| Compound | System | Functional | Remark | Result |
|---|---|---|---|---|
| the reaction Ru(C6H6)(chd)* → Ru(chd)* + C6H6* on Ru(0001) | chd: 1,3-cyclohexadiene | rev-vdW-DF2 | this method missed its lab check; the path may rise further; only an estimate, as no saddle converged | activation barrier relative to the adsorbed reactant 1.13 eV; apparent activation barrier, referenced to the gas-phase reactant -0.63 eV |
| SiCl$_3$CH$_2$CHCH$_2$(a) → CH$_2$CHCH$_2$(a) + SiCl$_3$(a), NiSi(111), Ni/Si termination | - | RPBE//rev-vdW-DF2 | only an estimate, as no saddle converged | activation barrier relative to the adsorbed reactant 2.51 eV; apparent activation barrier, referenced to the gas-phase reactant 1.94 eV |
| reaction Ti(C6H6)* → Ti* + C6H6* on Si-terminated C49-TiSi2(021) (axes a < c < b) | - | rev-vdW-DF2 | this method missed its lab check; only an estimate, as no saddle converged | activation barrier relative to the adsorbed reactant 2.22 eV |
| reaction Mo(N(CH3)2)4* → Mo(N(CH3)2)3* + N(CH3)2* on Mo(110) precovered with 4.6 H per nm² | periodic surface cell of 1.75 square nanometres | optB88-vdW//rev-vdW-DF2 | the same calculation in rev-vdW-DF2 missed its lab check on clean surfaces' barriers; the top lies below the separated reactants or products | activation barrier relative to the adsorbed reactant -0.01 eV; apparent activation barrier, referenced to the gas-phase reactant -3.81 eV; ΔE$_{TS}$ relative to the clean surface (gas-phase reference for both) 0.13 eV |
| CCN* → C2* + N* on Al/Ni-terminated NiAl(110) | - | RPBE//rev-vdW-DF2 | - | activation barrier relative to the adsorbed reactant 2.34 eV |
| AlH(hfac)* → AlH* + hfac* on the Ir(111) surface | hfac: hexafluoroacetylacetonate | optB88-vdW//rev-vdW-DF2 | the same calculation in rev-vdW-DF2 missed its lab check; a bond is so stretched that an adsorbate may be little more than its pieces | activation barrier relative to the adsorbed reactant 1.61 eV |
| the reaction cyclo[C(CH2CH3)CH2CH2CH2CH2]* → cyclo[C(CH2CH3)CH2CH2CH2CH]* + H* on Rh(211) | - | optB88-vdW//rev-vdW-DF2 | the same calculation in rev-vdW-DF2 missed its lab check | activation barrier relative to the adsorbed reactant 0.07 eV |
| the reaction CNH* → NH* + C* on Si-terminated tetragonal MoSi2(112) | - | optB88-vdW//rev-vdW-DF2 | the same calculation in rev-vdW-DF2 missed its lab check; the barrier may be too low, as DFT didn't follow the whole path | activation barrier relative to the adsorbed reactant 0.98 eV |
| C$_2$H$_5$* → C$_2$H$_4$* + H* on Co/Si-terminated CoSi$_2$(110) | - | r2SCAN+rVV10//rev-vdW-DF2 | the same calculation in rev-vdW-DF2 missed its lab check; the barrier may be too low, as DFT didn't follow the whole path | activation barrier relative to the adsorbed reactant 0.57 eV |
| reaction P2* → 2 P* on Al-terminated γ-TiAl(110) | - | r2SCAN+rVV10//rev-vdW-DF2 | the same calculation in rev-vdW-DF2 missed its lab check; the slab's lower magnetic state isn't used | activation barrier relative to the adsorbed reactant 0.51 eV |
| CH$_2$C(CH)NC(CH$_3$)NC(CH$_2$)CH$_2$* → CH$_2$C(CH$_2$)NC(CH$_3$)NCCH$_2$* + CH* on Ni-terminated δ-Ni$_2$Si(100) (lattice parameters b < a < c) | - | r2SCAN+rVV10//rev-vdW-DF2 | the same calculation in rev-vdW-DF2 missed its lab check | activation barrier relative to the adsorbed reactant 1.50 eV |
| CH$_2$NCH* → CHNCH* + H* on Al/Ir-terminated IrAl(110) | - | RPBE//rev-vdW-DF2 | - | activation barrier relative to the adsorbed reactant 0.54 eV |
| surface reaction CH$_3$CCH_ads → CH$_3$CC_ads + H_ads on single-crystal Ni(111) | - | RPBE//rev-vdW-DF2 | - | activation barrier relative to the adsorbed reactant 1.11 eV; apparent activation barrier, referenced to the gas-phase reactant -0.56 eV |